Crystal; Space group; Case; Functional; Remark; Surface formation energy with respect to the bulk and H2 molecules [J m-2]
(10-10) wurtzite SiC surface; -; 8.0 Å layer with hydrogen surface passivation; r2SCAN+rVV10; doubtful: it includes the strain energy of another functional's geometry; 0.168
(111) α-Sn surface; #227; 15.1 Å layer with hydrogen surface passivation; PBEsol; -; 0.389